rev-vdW-DF2//r²SCAN+rVV10 predicts that 4H-SiC(0001̄):H (1 ML H on the top C layer) after substitution of 6.1 H nm⁻² by I (A = 0.98 nm² per surface cell) (remark: on the hexagonally stacked one of this polytype's two terraces; r2SCAN+rVV10 missed its lab check on level shifts) has a shift of the vacuum level from the unmodified surface (against the potential deep in the slab) of 1.18 eV.
HSE06//r²SCAN+rVV10 predicts that Cl-terminated Ge(100)-(2×1) (one Cl on each dimer atom) after adsorption of 3.1 O per nm² (A = 1.28 nm² per surface cell) (remark: a rebuilt layer, which a real surface needn't reach; r2SCAN+rVV10 missed its lab check on level shifts) has a shift of the vacuum level from the unmodified surface (against the potential deep in the slab) of 0.10 eV.
HSE06//r²SCAN+rVV10 gives a hydroxylated tetragonal SrTiO₃(001) surface with SrO termination in reconstructed form, carrying OH that bridge two Sr and lattice OH, after 1.7 OH per nm² were exchanged for Cl (A = 1.21 nm² per surface cell) a shift of the vacuum level from the unmodified surface (against the potential deep in the slab) of 1.43 eV.
HSE06//r²SCAN+rVV10 predicts that fluorinated monoclinic ZrO₂(001), with 7.5 bridging F per nm², after replacing 2.8 O per nm² by 2 F each (A = 1.07 nm² per surface cell) (remark: a rebuilt layer, which a real surface needn't reach) has a shift of the vacuum level from the unmodified surface (against the potential deep in the slab) of 1.00 eV.
rev-vdW-DF2//r²SCAN+rVV10 predicts that initially bare rutile GeO2(110), after replacing 0.9 O per nm² by S (A = 1.07 nm² per surface cell) (remark: sensitive to the slab's thickness) has a shift of the vacuum level from the unmodified surface (against the potential deep in the slab) of -0.03 eV.
r²SCAN+rVV10 predicts that HF-exposed a-HfO₂ (initially 6.7 OH/nm²), HF uptake 0.8 nm⁻² (A = 1.20 nm² per surface cell) (remark: a rebuilt layer, which a real surface needn't reach; one patch of a glass that a learned potential made) has a shift of the vacuum level from the unmodified surface (against the potential deep in the slab) of 0.10 eV.
RPBE//r²SCAN+rVV10 gives initially bare GaN(10-10), after replacing 2 N by 3 O at 6.1 places per nm² (A = 0.99 nm² per surface cell) a shift of the vacuum level from the unmodified surface (against the potential deep in the slab) of 1.95 eV.
r²SCAN+rVV10 predicts that the (0001) face of hexagonal La₂O₃, initially bare, after each of 0.8 O per nm² is replaced by 2 Cl (A = 1.20 nm² per surface cell) has a shift of the vacuum level from the unmodified surface (against the potential deep in the slab) of 0.66 eV.
r²SCAN+rVV10 predicts that initially bare monoclinic WO3(001), after adsorbing 2.8 HBr per nm² (1.08 nm² cell) has a shift of the vacuum level from the unmodified surface (against the potential deep in the slab) of 0.08 eV.